MACE-MPA-0 (machine-learned potential) run on NaMg2AlSe3S (Cm, #8) finished: B_0 = 39 GPa
PBEsol run on Mg2ZnV2O8 (C2/m) finished: B_0 = 122 GPa
PBEsol run on PdNiIn3 (P-3m1) finished: B_0 = 110 GPa
PBEsol run on CsVN2 (Fd-3m, #227) finished: B_0 = 113 GPa